Computed values

N1 Nb1 O3 Zr1 (space group P21, #4), (100) face, 10.0 Å film / HISS / ionization energy 8.4 eV
B2 Ni1 W2 (space group Immm, #71), (010) face, 4.5 Å film / HSE12s / ionization energy 5.2 eV
At1 Tl1 (space group Fm-3m, #225), (001) face, 7.0 Å film / HSE (remark: doubtful: the k-points may have missed a band edge, or a crossing of bands) / ionization energy 5.6 eV
VNbO4 (space group C2/m), (001) surface, 6.2 Å film / r²SCAN / ionization energy 4.3 eV
ordered InAs0.8Sb0.2 (space group Imm2, #44), (100) face, 6.6 Å film / HSE / ionization energy 5.2 eV
gamma-InSe (space group R3m, #160), two-dimensional structure, 1 layer / r²SCAN+D3(BJ) / ionization energy 6.2 eV
Cl1 Cs1 H1 Rb1 (space group R3m, #160), (11-20) face, 9.1 Å film / PBEsol+D3(BJ) / ionization energy 3.4 eV
F6 Sb1 Tl1 (space group C2/m, #12), (100) face, 15.3 Å film / TASK / ionization energy 9.1 eV
MgCd3Zn2S6, (10-10) film, about 12 Å thick ({11-20} on the underlying hexagonal axes), with O for the outermost S / GGA-PBEsol / ionization energy 5.9 eV
Cl6 La1 Na3 (space group R-3, #148), (11-20) face, 14.0 Å film / HISS / ionization energy 8.4 eV
Cd2 Pb1 Se4 Zn1 (space group Cm, #8), (010) face, 8.5 Å film / GGA-PBEsol / ionization energy 5.3 eV
ZnAs2 (space group P21/c), (001) surface, 11.7 Å film / GGA-PBEsol / ionization energy 5.1 eV
Ag1 Cs3 F4 (space group Immm, #71), (100) face, 10.1 Å film / r²SCAN+rVV10 / ionization energy 3.1 eV
WMoS4 (space group Cmm2), sheet, 4 layers / HSEsol / ionization energy 5.7 eV
Cl6 Cr1 Rb1 V1 (space group P312, #149), (11-20) face, 12.4 Å film / r²SCAN+rVV10 / ionization energy 5.4 eV
Ba1 Bi2 O6 (space group P-31m, #162), (11-20) face, 8.4 Å film / N12-SX / ionization energy 8.0 eV